First-principles data

HSE06 on r2SCAN geometries run on GaN (F-43m), extrinsic stacking fault on (111) finished: electron potential-energy step across the fault, towards the cation face = 0.192 eV
HSE06-D3(BJ)//r2SCAN+rVV10 run on silicon (100) surface in the 2×1 reconstruction with one fluorine atom at each end of every dimer, etch step F2(g) → F (on a further Si and a further Si) + F (on a further Si), with the surface's Si-Si parted (the first reaction of F2 near the C-Si back bond of (*Si)CF3; once the site has reacted with 2 F2; C in place of the reacting Si atom), 1.18 nm² slab model (remark: not checked against measurements) finished: binding energy of the reactant to the surface (negative if bound) = -0.05 eV, reaction energy from separated reactants to product = -5.35 eV
RPBE//rev-vdW-DF2 run on CH3NH adsorbate on the Si termination of HfSi(210) (axis convention b < c < a) (remark: the same calculation in rev-vdW-DF2 missed its lab check) finished: formation energy relative to CH4(g), NH3(g) and H2(g) = 0.93 eV
transition-state theory with Eckart tunneling on ωB97M-V//ωB97X-D3(BJ) run on the gas-phase oxidative addition Ru(tmm)(CO)2 + N2H4 → Ru(NH2)2(tmm)(CO)2, tmm: trimethylenemethane (remark: this method missed its lab check on rates; spin-contaminated; needs a change of spin, so may be far slower; may be far slower at low pressure; the pair may be trapped as a complex) finished: log10 of the per-collision reaction probability for the singlet pathway at 100 °C in the high-pressure limit = -31.4, log10 of the per-collision reaction probability for the singlet pathway at 200 °C in the high-pressure limit = -25.9, log10 of the per-collision reaction probability for the singlet pathway at 300 °C in the high-pressure limit = -22.2, log10 of the per-collision reaction probability for the singlet pathway at 400 °C in the high-pressure limit = -19.6
PBEsol (partly with r2SCAN force constants) + T-matrix and Boltzmann transport run on cubic In2O3, P-for-In substitution (P(In)), In position of site symmetry C2, defect charge +2, defect density 1E20/cm³, electron-phonon scattering not included (remark: the same calculation in r2SCAN missed its lab check on dopants that give free carriers; the defect's scattering is probably a little low) finished: average rate of phonon scattering by defects at 0.5 THz = 0.38 ns⁻¹, average rate of phonon scattering by defects at 1 THz = 6.5 ns⁻¹, average rate of phonon scattering by defects at 1.5 THz = 44 ns⁻¹, average rate of phonon scattering by defects at 2 THz = 160 ns⁻¹, average rate of phonon scattering by defects at 3 THz = 160 ns⁻¹, average rate of phonon scattering by defects at 4 THz = 140 ns⁻¹
harmonic transition-state theory on r2SCAN+rVV10//rev-vdW-DF2 run on the reaction SiF2I2* → SiF2I* + I* on Si-terminated NbSi2(10-12) (remark: the same calculation in rev-vdW-DF2 missed its lab check on barriers; the saddle is mainly another motion than the bond's breaking) finished: log10(kf/s⁻¹) at 200 °C = 10.6, log10(kf/s⁻¹) at 300 °C = 10.9, log10(kf/s⁻¹) at 400 °C = 11.2, log10 of the reverse rate coefficient in s⁻¹ per surface site at 300 °C, for unit coverages of the reacting species = -3.5, log10 of the fraction of gas-phase collisions with the surface that lead to reaction at 300 °C = -1.7
r2SCAN ΔSCF run on amorphous oxide with a metal composition of In:Ga:Zn = 2:1:2, In atom (with a share of the trapped electrons; neighbours O at 2.12, 2.17, 2.20 and 2.25 Å; nearest metal In at 2.87 Å; 2.12 Å from the defect) at an O vacancy holding one H (charge -1; as H on metal; the missing O was bonded to 3 In; nearest metals In at 2.1 Å, In at 2.1 Å, In at 2.2 Å, Ga at 3.3 Å and In at 3.3 Å) (remark: not checked against measurements; a learned potential made the glass; metals trap two of the electrons, and in HSE06 such forms are almost never as stable as charge +1; without the cell's charged background, about 0.2 eV higher per unit of positive charge) finished: XPS chemical shift ΔEb of the In 3d level relative to its mean in the defect-free film = -0.20 eV
DLPNO-CCSD(T)/CBS//B3LYP-D4 plus ωB97M-V/SMD solvation run on aqueous-phase silicon–oxygen bond scission by OH⁻ in silicon oxynitride modeled as the Si(NH2)2(OH)-OSiH3 cluster, 3 additional explicit water molecules, 1 M etchant, associative mechanism (remark: this method missed its lab check) finished: Gibbs free energy of activation ΔG‡ at 25 °C for the greatest climb from the reactants or any previously reached minimum = 63.2 kJ/mol, log10 of the per-bond transition state theory rate in s⁻¹ at 25 °C in 1 M etchant = 1.7
r2SCAN ΔSCF on HSE06 geometries run on SiO2/Si0.5Ge0.5(001) stack with the Si0.5Ge0.5 coherently strained to silicon, Si atom (bonded to 1 N at 1.63 Å, 2 O at 1.65 to 1.67 Å and 1 Si at 2.29 Å; bonded to the added N; 0.2 Å into the Si0.5Ge0.5 from the interface) at an O vacancy with added N (charge -1; 0.1 Å into the Si0.5Ge0.5 from the interface) in a stack (remark: atoms' shifts narrowly missed their lab check; one small model of the interface; the alloy is an ordered stand-in; includes a wider rearrangement of the stack; atoms move off their sites; the frozen core made Si's shifts 12% too large in test molecules) finished: Si 2p BE shift vs. the same atom without the defect = -0.43 eV
r2SCAN ΔSCF on r2SCAN+rVV10 geometries run on bare Cu(111), Hf atom (bonded to 4 Cl, and to 4 Cu of the surface) of intact adsorbed HfCl4, coverage 1.14 per nm² (remark: its lab check passed, but had no case like this; its calibration, in a metal, may not carry over; less sure for a transition metal in a compound) finished: Hf 4f7/2 core-level binding energy relative to EF (calibrated against one experimental peak) = 15.99 eV
HISS run on β-Si3N4, Ag-for-Si substitution (Ag(Si)), net magnetization 3 μB (q = 0), 2 μB (q = -1) (remark: such values missed their lab check) finished: emission FWHM at 0 K for electron capture in charge state 0 = 0.63 eV
optB86b-vdW on r2SCAN geometries run on TiAl3 (I4/mmm), Mg diffusion via vacancies, on the Al sublattice, in a pair with one Al vacancy (remark: the same calculation in r2SCAN missed its lab check; an upper bound) finished: activation energy of diffusion at a fixed vacancy concentration = 0.72 eV
optB88-vdW//r2SCAN+rVV10 run on clean TiN(100), 3-hexyne adsorbed, slab cell with a surface area of 1.16 nm² (remark: not checked against measurements) finished: adsorption energy of the intact molecule, negative when bound = -0.95 eV
ωB97M-V//ωB97X-D3(BJ) run on gas-phase dissociation Rh(EtCp)⁺ → Rh + EtCp⁺ (remark: not checked against measurements; a ground state's spin is unsure; an atom's spin-orbit lowering may be too small) finished: dissociation energy at 0 K = 4.87 eV
DFT-r2SCAN run on amorphous oxide with a metal composition of In:Ga:Zn = 1:3:6, In atom (bonded to 6 O; 3.64 Å from the defect) at an O vacancy (charge +2; the missing O was bonded to 4 Zn; nearest metals Zn at 2.2 Å, Zn at 2.3 Å, Zn at 2.5 Å, Zn at 2.6 Å and Zn at 2.7 Å) (remark: not checked against measurements; a learned potential made the glass; without the cell's charged background, about 0.2 eV higher per unit of positive charge; with the core hole its sign may differ) finished: initial-state chemical shift of the In 1s binding energy from its mean in the defect-free film = -0.30 eV, initial-state In 1s core-level shift (CLS) from the same atom's binding energy in the pristine structure = 0.05 eV
r2SCAN+rVV10//rev-vdW-DF2 run on the reaction TaBr5(g) + 9/4 Si2H6(g) → TaSi2(s) + 5/2 SiBr2(g) + 27/4 H2(g) (remark: this method missed its lab check, putting depositions too far uphill) finished: ZPE-uncorrected reaction energy (electronic energies only) = 2.20 eV, reaction free energy ΔG(T = 200 °C, pi = 1 bar for each gas) = -1.51 eV, reaction free energy ΔG(T = 300 °C, pi = 1 bar for each gas) = -2.20 eV, reaction free energy ΔG(T = 400 °C, pi = 1 bar for each gas) = -2.90 eV